compound & space group & functional & remark & formation energy referenced to the I-4 phases of Zn₂SnSiP₄ and Zn₂SnSiSb₄ [meV per atom] \\
\hline
Zn₂SnSiSb₂P₂ & #1 & B3PW91 & doubtful: it includes the strain energy of another functional's geometry & 34.00 \\